DFT results

Within r2SCAN+SOC, a (010)-oriented surface of IrY2Si2 (C2/m) (t_film = 8.3 Å) is found to have a WF of 3.86 eV.
As measured, Sn (β, tetragonal, I41/amd) has a work function of 4.38 eV (photoelectric). Within LDA+SOC, a (0001)-oriented surface of hcp Sn (P63/mmc) (t_film = 16.0 Å) is found to have a WF of 4.46 eV.
Within r2SCAN+rVV10, a (110)-oriented surface of MnMoNbTa (P4mm) (t_film = 6.6 Å) (remark: doubtful: the cells may be in different spin or electronic states, so their differences needn't come from the stated change) is found to have a WF of 4.74 eV.
A (110)-oriented surface of Mo8Nb (I4/mmm) (t_film = 6.7 Å) was studied in r2SCAN+D3(BJ), where its WF equals 4.75 eV.
Within GGA-PBEsol, a (001)-oriented surface of RhIr (Pmmn) (t_film = 10.8 Å) is found to have a WF of 4.59 eV.
Within HSE06, a film with its surfaces parallel to the (110) planes of MoV2 (thickness ~11 Å, Nb replacing the outermost V atoms) is found to have a WF of 4.87 eV.
Within r2SCAN+rVV10, a (10-10)-oriented surface of Zn2Ni3Zr (P-3m1) (t_film = 10.8 Å) is found to have a WF of 4.17 eV.
A (11-20)-oriented surface of PtIr3 (R-3m) (t_film = 4.1 Å) was studied in HSE03, where its WF equals 4.72 eV.